CoPdGeSi (P21), (100) surface, 4.7 Å film by DFT-PBEsol => density of states within about 0.2 eV of the Fermi energy 0.565 states/eV per atom